DFT results

lanthanum rhodium gallium silicide (La2Rh3GaSi4) (P-4m2)
functional: DFT (PBEsol)
density of electronic states g(E) within roughly 0.4 eV on either side of the Fermi level: 0.566 states/eV per atom

ordered Sn0.25Ge0.75O2 (Pmmm), silicon-on-germanium substitution (Si(Ge)) (site 3 of 3), 1 in 9
functional: M06-2X
calculated largest energy gap near the Fermi level: 7.747 eV
calculated energy separation between the highest filled and lowest empty states: 7.747 eV

tantalum tungsten molybdenum carbide (TaWMo2C4) (P3m1), phosphorus-on-carbon substitution (P(C)) (next to 3 Ta and 3 W), 1 in 16
functional: hybrid DFT (HSE06)
density of electronic states g(E) within roughly 0.4 eV on either side of the Fermi level: 0.242 states/eV per atom

silver copper fluoride (AgCuF6) (R-3)
functional: r2SCAN+rVV10
remark: doubtful
electron effective mass m*: 2.13 m_e

lanthanum titanium oxide (La3Ti4O12) (Amm2)
functional: DFT (r2SCAN)
length of lattice vector a: 7.775 Å
b-axis lattice constant: 7.729 Å
length of lattice vector c: 7.837 Å

calcium arsenide (CaAs2) (Pnma), (010) surface plane, 3.8 Å film
functional: DFT (PBEsol)
surface energy γ: 0.7 J/m²

LiCuAlGaSe4 (I-4)
functional: PET-MAD-S 1.6 (machine-learned potential)
G_VRH: 24.25 GPa
polycrystalline Young's modulus (Hill): 62.98 GPa
highest Γ-point phonon frequency of the simulation cell: 381.8 1/cm
mixing energy relative to LiCuAl2Se4 and LiCuGa2Se4 in the I-42m structure: 0.804 meV per atom
VRH Poisson's ratio: 0.299
polycrystalline longitudinal sound velocity: 4.332 km/s

gadolinium cobalt aluminum germanide (Gd2CoAl4Ge2) (I4/mmm), (101) surface plane, 8.0 Å film
functional: DFT (PBEsol)
surface energy γ: 1.6 J/m²

strontium magnesium iridium silicide (SrMg2Ir4Si4) (I-42m), neutral missing iridium atom (V(Ir)), 33-atom cell, from the pure elements
functional: mBEEF
remark: doubtful: it includes the strain energy of another functional's geometry
formation energy E_f: 2.6 eV

zirconium tungsten molybdenum sulfide (ZrWMo2S8) (P3m1), neutral missing sulfur atom (V(S)) (site 4 of 8), 36-atom cell, from the pure elements
functional: optB88-vdW
remark: doubtful: it includes the strain energy of another functional's geometry
formation energy E_f: 3.5 eV

Cd4SnS3Te2 (R3m), (11-20) surface, 8.3 Å film
functional: DFT (r2SCAN)
average nearest-neighbor distance: 2.562 Å
distance between the top and bottom atomic planes of the slab: 9.843 Å
minimum interatomic distance: 2.453 Å

zirconium titanium carbide (Zr2Ti2C3) (C2/m)
functional: r2SCAN+rVV10
formation enthalpy: -1.0 eV per atom

lithium aluminum sulfide (Li5AlS4) (P2_1/m), neutral native aluminum interstitial (Al(i)), 40-atom cell
functional: hybrid DFT (HSE06)
calculated largest energy gap near the Fermi level: 1.915 eV
calculated energy separation between the highest filled and lowest empty states: 0.000 eV

uranium boron carbide (UBC) (Cmcm), neutral interstitial hydrogen atom (H(i)), 24-atom cell, from the pure elements
functional: PBEsol+SOC
remark: doubtful: it includes the strain energy of another functional's geometry
formation energy E_f: 0.0 eV

MgCd2SSe2 (010) surface (Cmc2_1), 3.6 Å film
functional: DFT (r2SCAN)
valence band maximum below the vacuum level: 6.1 eV

δ′-dititanium nitride
functional: SG4
density of electronic states g(E) within roughly 0.2 eV on either side of the Fermi level: 0.422 states/eV per atom

intermetallic Ag8Zn2Ga, (001) slab, about 12 Å thick (on the ordered crystal's own axes), with Li for the outermost Ag
functional: hybrid DFT (HSE06)
density of electronic states g(E) within roughly 0.2 eV on either side of the Fermi level: 0.302 states/eV per atom

NaCaP (F-43m)
functional: optB88-vdW
electron effective mass m*: 0.69 m_e

intermetallic Nb7Mn6 (10-11) surface (R-3m), 8.4 Å film
functional: DFT (PBEsol)
magnetization M: 0.7 μ_B/atom

MgHf2O5 (Cmcm), (001) surface, 15.5 Å film
functional: HSE06@PBE
calculated electronic band gap: 5.2 eV

Ti3Mo3Ge2Si (P31m), neutral missing molybdenum atom (V(Mo)), 27-atom cell
functional: DFT (r2SCAN)
density of electronic states g(E) within roughly 0.4 eV on either side of the Fermi level: 0.665 states/eV per atom

Mg11YCu (C2/m)
functional: MS-B86bl
remark: doubtful: it includes the strain energy of another functional's geometry
formation enthalpy: 0.0 eV per atom

Ba2SrCaTe4 (P2/m)
functional: r2SCAN+rVV10
remark: doubtful: it includes the strain energy of another functional's geometry
mixing energy relative to BaSrTe2 and BaCaTe2 in the R-3m structure: 5.128 meV per atom

MoPd2Au2 (P-3m1), (10-10) surface, 4.8 Å film
functional: DFT (r2SCAN)
average nearest-neighbor distance: 2.636 Å
distance between the top and bottom atomic planes of the slab: 4.728 Å
minimum interatomic distance: 2.401 Å

iridium (Ir), cobalt on a lattice site (Co(Ir)), 6.25% Co
functional: DFT (PBEsol)
spin polarization ratio near the Fermi energy: -2.05 %

AlGeO3 (P-31m)
functional: hybrid DFT (HSE06)
calculated electronic band gap: 5.0 eV

rhombohedral lanthanum orthoferrite (R-3c), calcium-on-lanthanum substitution (Ca(La)), 25% Ca
functional: r2SCAN+rVV10
density of electronic states g(E) within roughly 0.4 eV on either side of the Fermi level: 0.260 states/eV per atom
spin polarization ratio near the Fermi energy: -15.85 %
total magnetic moment per cell: 17.69 μB
largest atomic spin magnetic moment: 3.710 μB

intermetallic MgYAu2 (P6_3/mmc), lithium-on-magnesium substitution (Li(Mg)), 1 in 8
functional: hybrid DFT (HSE06)
density of electronic states g(E) within roughly 0.4 eV on either side of the Fermi level: 0.458 states/eV per atom

zirconium tantalum carbide (ZrTaC2) (P3m1), neutral zirconium-on-tantalum antisite defect (Zr(Ta)) (site 1 of 3), 36-atom cell
functional: DFT (r2SCAN)
average outward displacement of the defect's nearest neighbors: 0.048 Å
displacement d_max of the most displaced host atom: 0.053 Å

BiSbTe (Pnma), tin-on-antimony substitution (Sn(Sb)), 1 in 8
functional: DFT (LDA)
remark: doubtful: it includes the strain energy of another functional's geometry
substitutional energy: 0.1 eV

intermetallic HfAuAg (100) surface (P4/nmm), 10.3 Å film
functional: DFT (PBEsol)
surface energy γ: 1.8 J/m²

Pb4S2SeTe (R-3m)
functional: AM05
remark: doubtful: it includes the strain energy of another functional's geometry
formation enthalpy: -0.5 eV per atom